Simulation summary

* ordered Sc0.5In0.5N (space group R-3m), +2% (0001) biaxial strain: PBE lattice parameter a 3.351 Å, c 15.60 Å, density 6.164 g/cm^3, mean nearest-neighbor separation 2.312 Å, distance from indium to the closest atom in its first coordination shell 2.372 Å, first-shell In bond distance (max.) 2.372 Å
* Sr4SiIBr3 (space group P-43m): PET-OMat-S (machine-learned potential) lowest ω_opt(Γ) (< 0 if imaginary) 43.92 1/cm
* ordered Zr0.5Ti0.5C (space group P4/mmm): LDA formation energy -0.8 eV atom⁻¹
* Ga2In6Te3Se5 (space group Pm), -2% (001) biaxial strain: PBE+D3(BJ) (remark: doubtful: the gap is so narrow that the bands may be inverted) direction-averaged hole mass m_h (harmonic mean) 0.288 m_0
* SrBaAs (space group Imm2): LDA (remark: doubtful: it includes the strain energy of another functional's geometry) formation energy -1.0 eV atom⁻¹
* Ga4As3P (space group Cm), -3% biaxial strain in the (001) plane, other dimensions held: PBEsol electron effective mass 0.15 m_0 [lab value: GaP0.25As0.75 (alloy, F-43m): electron mass = 0.15 m_e (5.7e+18 carriers per cm³, 300 K, n-type, reflectivity and Faraday rotation)]
* ordered Cd0.25Mg0.75O, sheet: PBEsol lattice parameter a 4.060 Å, b 7.776 Å, mean nearest-neighbor separation 1.992 Å, vertical distance between the top and bottom atoms 1.103 Å
* Al3ScO6 (space group P-3m1): PBEsol (remark: doubtful) electron effective mass 1.93 m_0